DFT results

We ran HSE on the point defect Br_I (2-fold site) in a sheet of ScOI (scandium oxyiodide) (12.5% Br substitution) and found that its theoretical maximum gap around the Fermi energy is 3.084 eV and its theoretical gap between the highest occupied and lowest unoccupied levels is 3.084 eV.
We ran GGA-PBEsol on the point defect v_H[0] in CeRuSiH in P4/nmm, No. 129 (supercell size: 32 atoms, reference: pure elements) and found that its formation enthalpy is 0.86 eV.
When the Ir3Si(101) surface in I4/mcm, No. 140 (d_slab = 4.4 Å) is calculated with GGA-PBEsol, the WF is 5.20 eV.
We ran r2SCAN+D3(BJ)-ATM on the point defect Li_Cu in delafossite LaCuO2 in R-3m, No. 166 (1-in-8 replacement) and found that its substitution energy E_sub is -1.85 eV.
When a neutral Ti-on-W antisite (next to 2 Ti and 6 W) in Ti3W5 in C2/m (24-atom cell, Ti-rich) is calculated with PET-OMat-S (machine-learned potential), the formation enthalpy is 0.08 eV.
When the MnRuIrGe(110) surface in F-43m, No. 216 (d_slab = 8.5 Å) is calculated with PBEsol+DMFT, the max. long-lived d moment (PM state) is 3.942 μ_B and the maximum equal-time d-shell moment is 4.043 μ_B.
When a sheet of Y2CI2 is calculated with GGA-PBEsol, the theoretical maximum gap around the Fermi energy is 0.376 eV and the theoretical gap between the highest occupied and lowest unoccupied levels is 0.376 eV.
We ran r2SCAN+D3(BJ) on a sheet of InGaSe2 in C2/m (1 layer) and found that its cleavage energy E_cl is 0.25 J m-2.
We ran r2SCAN+D3(BJ) on HfZr2TiN4 in C2/m, No. 12 (remark: doubtful: it includes the strain energy of another functional's geometry) and found that its E_f is -1.98 eV per atom.
We ran SevenNet-l3i5 (machine-learned potential) on the Ba2CaMoO6(010) surface in C2/m, No. 12 (d_slab = 11.7 Å) and found that its γ_surf is 0.82 J m-2.
When the point defect Mn_i[0] in Ti2MnTe6 in P-3m1, No. 164 (supercell size: 36 atoms, reference: pure elements) is calculated with rVV10, the formation enthalpy is 0.39 eV.
When BaFe2B2O7 in R32, No. 155 is calculated with PBEsol+DMFT (remark: not the ground state), the max. long-lived d moment (PM state) is 4.679 μ_B and the maximum equal-time d-shell moment is 4.708 μ_B.